An O atom (bonded to 3 In and 1 Zn at 2.05 to 2.48 Å) in In-Ga-Zn oxide (amorphous, 5:1:3 metal atomic ratio) (undefected host, quenched structure no. 4) was studied in HSE06 on r²SCAN geometries (remark: such values missed their lab check; a learned potential made the glass), where its oxygen-17 quadrupolar coupling C_Q equals 2.48 MHz.
Within LAK on r²SCAN geometries, an O atom (bonded to 2 Ga and 1 Zn at 1.85 to 2.02 Å) in In-Ga-Zn oxide (amorphous, 2:2:1 metal atomic ratio) (undefected host, quenched structure no. 4) (remark: such values missed their lab check; a learned potential made the glass) is found to have an oxygen-17 quadrupolar coupling C_Q of 3.88 MHz.
Within HSE06 on r²SCAN geometries, an O atom (bonded to 1 Ga and 2 Zn; 3.30 Å from the defect) at interstitial H (charge +1; as a hydroxyl; nearest metals Ga at 2.4 Å, In at 2.7 Å, In at 2.7 Å, Ga at 3.0 Å and Zn at 3.3 Å) in In-Ga-Zn oxide (amorphous, 1:3:2 metal atomic ratio) (remark: such values missed their lab check; a learned potential made the glass) is found to have an oxygen-17 quadrupolar coupling C_Q of 5.41 MHz.
An O atom (neighbours Ga at 1.90 Å (which has 4 O), Zn at 2.14 Å (4 O), In at 2.18 Å (4 O), Zn at 2.22 Å (4 O); 2.51 Å from the defect) at an O vacancy (charge +2; the missing O was bonded to 1 Ga and 3 Zn; nearest metals Zn at 2.1 Å, Zn at 2.1 Å, Ga at 2.1 Å, Zn at 2.3 Å and Ga at 3.1 Å) in InGaZnO4 (amorphous) was studied in LAK on r²SCAN geometries (remark: such values missed their lab check; a learned potential made the glass; the sign means little, as η is near 1), where its oxygen-17 quadrupolar coupling C_Q equals -2.39 MHz and its quadrupolar asymmetry parameter η_Q equals 0.92.
Within r²SCAN with semicore states, an O atom (bonded to 1 In and 3 Ga at 1.92 to 2.26 Å) in In-Ga-Zn oxide (amorphous, 1:2:1 metal atomic ratio) (undefected host, quenched structure no. 1) (remark: such values missed their lab check; a learned potential made the glass) is found to have an oxygen-17 quadrupolar coupling C_Q of 2.03 MHz.
An O atom (bonded to 1 In and 3 Zn; 2.74 Å from the defect) at an O vacancy holding two H (charge +2; as one H on metal and a hydroxyl; the missing O was bonded to 2 In and 2 Zn; nearest metals Zn at 1.9 Å, In at 2.0 Å, In at 2.3 Å, Zn at 3.0 Å and Zn at 3.5 Å) in amorphous In-Zn-O with In:Zn = 1:2 was studied in LAK on r²SCAN geometries (remark: such values missed their lab check; a learned potential made the glass), where its oxygen-17 quadrupolar coupling C_Q equals -2.31 MHz.
Within r2SCAN meta-GGA, an O atom (bonded to 2 Ga and 1 Zn; to 1 In and 2 Ga without the defect; 3.17 Å from the defect) at an O vacancy holding two H (charge 0; as two H on metals; the missing O was bonded to 2 In and 2 Zn; nearest metals In at 2.2 Å, In at 2.2 Å, Zn at 2.6 Å, Zn at 3.1 Å and In at 3.7 Å) in In-Ga-Zn oxide (amorphous, 2:1:2 metal atomic ratio) (remark: such values missed their lab check; a learned potential made the glass) is found to have an oxygen-17 quadrupolar coupling C_Q of 4.30 MHz and a quadrupolar asymmetry parameter η_Q of 0.27.
An O atom (bonded to 3 Ga; to 3 Ga and 1 Zn without the defect; 3.35 Å from the defect) at an O vacancy (charge +2; the missing O was bonded to 2 Ga and 1 Zn; nearest metals Zn at 2.6 Å, Ga at 2.9 Å, Ga at 3.0 Å, Ga at 3.1 Å and Ga at 3.2 Å) in amorphous Ga-Zn-O with Ga:Zn = 2:1 was studied in LAK on r²SCAN geometries (remark: such values missed their lab check; a learned potential made the glass), where its oxygen-17 quadrupolar coupling C_Q equals 3.94 MHz.
An O atom (bonded to 2 In and 2 Zn; 3.10 Å from the defect) at an O vacancy (charge 0; the missing O was bonded to 2 In and 1 Ga; nearest metals Ga at 1.4 Å, In at 1.8 Å, In at 2.3 Å, Zn at 2.7 Å and Zn at 3.4 Å) in In-Ga-Zn oxide (amorphous, 4:2:3 metal atomic ratio) was studied in r2SCAN meta-GGA (remark: such values missed their lab check; a learned potential made the glass), where its oxygen-17 quadrupolar coupling C_Q equals -1.88 MHz and its quadrupolar asymmetry parameter η_Q equals 0.60.
An O atom (bonded to 2 In, 1 Ga and 1 Zn; 3.16 Å from the defect) at interstitial H (charge -1; as a hydroxyl; nearest metals Zn at 2.3 Å, Zn at 2.4 Å, Ga at 2.5 Å, Ga at 2.6 Å and In at 2.6 Å) in amorphous In-Ga-Zn oxide (In:Ga:Zn = 3:1:1) was studied in LAK on r²SCAN geometries (remark: such values missed their lab check; a learned potential made the glass; it may ionize in a larger cell; metals trap two of the electrons, and in HSE06 such forms are almost never as stable as charge +1), where its oxygen-17 quadrupolar coupling C_Q equals -2.03 MHz.
An O atom (bonded to 4 In; 3.22 Å from the defect) at an O vacancy (charge +2; the missing O was bonded to 3 In; nearest metals In at 2.0 Å, In at 2.3 Å, In at 2.7 Å, In at 3.2 Å and In at 3.3 Å) in amorphous In-Zn oxide (In:Zn = 5:1) was studied in HSE06 on r²SCAN geometries (remark: such values missed their lab check; a learned potential made the glass), where its oxygen-17 quadrupolar coupling C_Q equals -3.12 MHz.
Within r2SCAN meta-GGA, an O atom (bonded to 1 In and 4 Zn; to 1 In and 3 Zn without the defect; 3.31 Å from the defect) at an O vacancy holding one H (charge -1; as H on metal; the missing O was bonded to 1 In and 2 Zn; nearest metals Zn at 1.9 Å, Zn at 2.2 Å, In at 2.4 Å, In at 2.8 Å and Zn at 3.1 Å) in amorphous In-Ga-Zn oxide (In:Ga:Zn = 2:1:3) (remark: such values missed their lab check; a learned potential made the glass; it may ionize in a larger cell; metals trap two of the electrons, and in HSE06 such forms are almost never as stable as charge +1) is found to have an oxygen-17 quadrupolar coupling C_Q of -1.87 MHz and a quadrupolar asymmetry parameter η_Q of 0.88.